Calculated properties

| formula | space group | theory | result |
|---|---|---|---|
| RbNaOsO₄ | No. 82 | r2SCAN | VB1–VB2 splitting 1.98 eV |
| α-VTeO4 | P21/c | r2SCAN+U+rVV10 | calculated bandgap energy 2.00 eV |
| Ca₃Zn₃Ga₂ | No. 63 | r2SCAN | R at λ = 450 nm 55 %; R at λ = 550 nm 61 %; R at λ = 633 nm 63 %; R at λ = 650 nm 63 % |
| AcBiOSe₂ | No. 129 | r2SCAN+rVV10 | calculated SOC-corrected minimum direct gap 0.37 eV |
| Sc₄SbSe₂ | No. 63 | r2SCAN | width of the hyperbolic region 0.00 eV; average interband ε₂ between 800 and 2500 nm 27 |
| Ba₂Pd₈P | No. 38 | r2SCAN | mean net atomic charge of Ba from Bader analysis 1.29 e; mean net atomic charge of Pd from Bader analysis -0.31 e; mean net atomic charge of P from Bader analysis -0.14 e |
| ZrRuAu₂ | No. 123 | r2SCAN | Zr 4d partial density of states at the Fermi level per eV per Zr atom 0.11; Ru 4d partial density of states at the Fermi level per eV per Ru atom 0.087; Au 5d partial density of states at the Fermi level per eV per Au atom 0.063 |
| ZnNiMnTe₃ | No. 11 | r2SCAN+rVV10 | Zn 3d partial density of states at the Fermi level per eV per Zn atom 0.007; Ni 3d partial density of states at the Fermi level per eV per Ni atom 0.69; Mn 3d partial density of states at the Fermi level per eV per Mn atom 0.17; Te 5s partial density of states at the Fermi level per eV per Te atom 0.006; Te 5p partial density of states at the Fermi level per eV per Te atom 0.37 |